DFT results

With HSE06 hybrid DFT, we obtain for MnPt₆Zn₅ [Cmmm] (remark: not the ground state) a N(E) within ~0.4 eV of EF of 0.192 states/eV per atom, a spin polarisation of the electronic states near the Fermi level of -3.18 % and a maximum spin magnetic moment on a single atom of 4.308 μB.
With SOGGA, we obtain for the (010) surface of Ti5V3C2N2 [Cm] (3.4 Å film) (remark: doubtful: it includes the strain energy of another functional's geometry) a surface energy per unit area of 2.73 J m⁻².
With BEEF-vdW, we obtain for a Pt-on-Pd substitution in α-TiPd (1 out of 16) a N(E) within ~0.4 eV of EF of 1.295 states/eV per atom.
Calculations on the (001) surface of FeCoNi [Pnma] (14.9 Å film) with HSE06 hybrid DFT yield an electron work function of 3.95 eV.
Calculations on a neutral N vacancy (site 3 of 3) in ZrNb5N6 [P-6m2] (48-atom cell) with r2SCAN meta-GGA yield an average nearest-neighbor outward relaxation at the defect site of -0.004 Å and a largest displacement magnitude among host-lattice atoms of 0.050 Å.
Calculations on the (001) surface of Cr2TeO6 [P42/mnm] (13.7 Å film) with r²SCAN+rVV10 yield a net magnetization of 0.52 μB per atom.
With AM05, we obtain for neutral antisite Co on the Zr sublattice in Zr₂Co₂Au [P4/mbm] (30-atom simulation cell) a N(E) within ~0.4 eV of EF of 1.012 states/eV per atom, a spin polarisation of the electronic states near the Fermi level of -7.52 %, a net spin magnetic moment per cell of 2.497 μB and a maximum spin magnetic moment on a single atom of 1.432 μB.
Calculations on the (001) surface of La3Co [Pnma] (6.5 Å film) with AM05 yield an electron work function of 1.59 eV.
Calculations on Cs2K2CdAsP [R3m] with GGA-PBEsol yield an enthalpy of formation of -0.36 eV per atom.
With HSE06 hybrid DFT, we obtain for Sr substituting for In in AuIn2 [Fm-3m] (1 in 16) a N(E) within ~0.4 eV of EF of 0.299 states/eV per atom.
With r2SCAN meta-GGA, we obtain for Hf₂Ni₉As [P4/mmm] a N(E) within ~0.4 eV of EF of 0.437 states/eV per atom.
Measurements on Sr2FeO3 (phase not stated) find an ordered moment of 3.1 μB (for Fe). Calculations on Sr₂FeO₃ [Immm] with HSE06 hybrid DFT yield a maximum spin magnetic moment on a single atom of 3.647 μB.
With r2SCAN meta-GGA, we obtain for the (11-20) surface of NiCuAl2 [R3m] (4.1 Å film) a surface energy per unit area of 1.49 J m⁻².
Calculations on the (100) surface of EuC2 [I4/mmm] (3.8 Å film) with HISS (remark: doubtful: it includes the strain energy of another functional's geometry) yield a surface energy per unit area of 0.69 J m⁻².
With rVV10, we obtain for a Rh-on-Si substitution in orthorhombic SiS₂ [Ibam] (10% Rh doping) a net spin magnetic moment per cell of 1 μB and a maximum spin magnetic moment on a single atom of 0.403 μB.
Calculations on a Ga-on-In substitution in InAl₂As₃ [Pmn2₁] (1 out of 4) with r2SCAN meta-GGA yield a length of lattice vector a of 4.086 Å, a lattice constant b of 12.29 Å, a c of 5.771 Å, a mean distance between the dopant and its 4 nearest neighbours of 2.464 Å and an atomic volume change ΔΩ/Ω0 of -1.808 %.